Computed values

GGA-PBEsol predicts that the (100) surface of ZnSO4 in I-4 (10.0 Å film) has a theoretical smallest valence-to-conduction band gap at the same k-point of 4.261 eV. r²SCAN predicts that IrPd in R$\bar{3}$m, #166 has a theoretical band gap of 0.00 eV. PBE+D3(BJ) predicts that an isolated sheet of SbPO$_{4}$ in P2$_{1}$/m, #11 (number of layers: 2) has a theoretical band gap of 4.03 eV. GGA-PBE predicts that Cd on the Ga site ($\mathrm{Cd_{Ga}}$) in GaAlO$_{3}$ in R$\bar{3}$, #148 (1/8 substitution) has a theoretical ε(lowest unoccupied) − ε(highest occupied) of 0.000 eV. r²SCAN predicts that Cd on the Al site ($\mathrm{Cd_{Al}}$) (site 3 of 3) in ZrAl$_{3}$ in C2/m, #12 (1/24 substitution) has a density of electronic states g(E) within roughly 0.4 eV on either side of the Fermi level of 0.253 states/eV per atom. GGA-PBEsol gives the Lu(0001) surface in P6$_{3}$/mmc, #194 (film 5.5 angstroms in thickness) (remark: doubtful: it includes the strain energy of another functional's geometry) a surface energy per unit area of 1.20 J/m^2. rVV10 gives Hf$_{2}$S$_{3}$Se in Cm, #8 a m$_{h}$* (harmonic average over directions) of 0.382 m₀. r²SCAN+D3(BJ)-ATM gives the InGaSb$_{2}$(010) surface in Cm, #8 (film 11.4 angstroms in thickness) a density of electronic states g(E) within roughly 0.2 eV on either side of the Fermi level of 0.381 states/eV per atom.